Calculated properties

crystal	space group	theory	remark	enthalpy of formation [eV atom⁻¹]
monoclinic Hf1 Pt2 Se4 Te4 Zr1	Cm	rVV10	-	-0.68
trigonal Cd2 Se1 Te2 Zn1	P3m1	revTPSS	-	-0.41
monoclinic K1 Mg1 Na2 P4 Rb1 Zn3	Cm	DFT (LDA)	doubtful: it includes the strain energy of another functional's geometry	-0.46
orthorhombic Al4 Au1 Pd2	Cmmm	DFT-r2SCAN	-	-0.65
monoclinic Al1 Ga3 S3 Se1 Te2	Cm	BEEF-vdW	doubtful: it includes the strain energy of another functional's geometry	-0.59
orthorhombic Ba2 O4 Pb1	Pbam	WC	doubtful: it includes the strain energy of another functional's geometry	-2.01
CaNbO3	Imma	rSCAN	doubtful: it includes the strain energy of another functional's geometry	-2.99
tetragonal As4 Cd2 Ge1 Si1	I-42m	r2SCAN+SOC	doubtful: it includes the strain energy of another functional's geometry	-0.10
monoclinic Ag3 Pt1	C2/m	N12	-	-0.01
Lu6Al2O	Fm-3m	DFT-HSE06	-	-0.80
Pb3Hg2Se2Te3	R3m	DFT-r2SCAN	-	-0.37
hexagonal C4 Nb3 W1	P-6m2	r2SCAN+D3(BJ)-ATM	-	-0.23